First-principles data

| Compound | Space group | System | Theory | Result |
|---|---|---|---|---|
| Ba1 Mn2 O5 Sr1 | No. 55 | interstitial O | r2SCAN+U | binding energy of a single interstitial O atom 1.36 eV; volume occupied by a single inserted O atom -3.8 Å³; change in total magnetization of the cell upon insertion of one O atom 0.00 Bohr magnetons; magnitude of the volume change on inserting one O atom 3.8 Å³ |
| Co1 Si3 Zr3 | No. 63 | - | r2SCAN meta-GGA | bulk modulus 164 GPa |
| C3 Hf4 Tl2 | No. 166 | ISPIN = 1 | r2SCAN meta-GGA | calculated density 12.93 g/cm3; cohesive energy 6.60 eV atom⁻¹; Fermi-level density of states 0.303 per eV per atom |
| Cu2 S1 Se2 Si1 | No. 36 | - | the study of doping limits (r2SCAN+rVV10, against HSE06's band edges) | p-type doping limit above the VBM -0.54 eV; n-type Fermi-level limit below E_C 1.11 eV |